Calculated properties

1. ordered WS1.5Se0.5 [P-6m2, #187], P-6m2-ordered, unlike-pair fraction 15%: LDA (remark: doubtful: it includes the strain energy of another functional's geometry) energy relative to the P3m1 ordering 2.167 meV atom⁻¹
2. ordered ZnSe0.5Te0.5 [P1, #1]: GGA-PBEsol energy relative to the P3m1 ordering -5.030 meV atom⁻¹